Computed values

Q: What does DFT-PBEsol give for randomly distributed substitutional Al on Mo sites in AlMo3 in Pm-3n (6.2 per 100 lattice sites, or 8% of the Mo sites)?
A: The typical d_NN(Al–Al) is 2.74 Å, the typical nearest-neighbor distance from Al to Mo is 2.72 Å and the typical d_NN(Mo–Mo) is 2.44 Å.